Task: estimate the HSE06 on r2SCAN+rVV10 geometries result for lanthanum-doped HfO2 in the polar Pca2_1 phase, La on 6.25% of cation sites with compensating V_O on 1.56% of O sites ((111) film, biaxial strain ε = 0%, one quasi-random cation arrangement in a Hf30La2O63 cell) (remark: not checked against measurements).
Answer: calculated band gap (counting any defect levels) 5.05 eV

Q: What does DFT-LDA give for polar orthorhombic (Pca21) HfO2 with Ti on 6.25% of the cation sites ((001) film at -3% biaxial strain, one quasi-random Hf30Ti2O64 cell) (remark: not checked against measurements)?
A: The calculated band gap (counting any defect levels) is 3.01 eV.